{"formula": "C4Ge2Sn3V3", "sg": "#25", "xc": "DFT-PBEsol", "enthalpy of formation [eV atom⁻¹]": 0.47}
{"formula": "IrF2I2", "sg": "Cmmm", "xc": "DFT (LDA)", "remark": "doubtful: it includes the strain energy of another functional's geometry", "enthalpy of formation [eV atom⁻¹]": -1.18}